Formula & System & Functional & Remark & log10 of the forward rate constant from the adsorbed state (s⁻¹) at 250 °C \\
\hline
OH-terminated amorphous SiO$_{2}$ (4.1 OH nm⁻²) & reaction O-[C4H12NSi]* + HfCl4 → O-HfCl3* + [C4H12NSi]Cl at a full inhibitor layer of bis(dimethylamino)dimethylsilane (bound by SiMe2(NMe2)2 + H* → SiC4H12N* + C2H7N; 2.1 per nm²), less one molecule per cell,, A = 1.45 nm², P = 10 Pa & transition-state theory on HSE06-D3(BJ)//r²SCAN+rVV10 & not checked against measurements; one patch of a glass that a learned potential made; the reference layer relaxed to a lower form; the slab has a lower form; with estimated vibrations & -4.9 \\